First-principles data

compound  space group  case  theory  ΔEf [eV]
LaNi4Zn2  I4/mmm  neutral Ni-on-Zn antisite, 28-atom cell, from the pure elements  MACE-MPA-0 (machine-learned potential)  0.36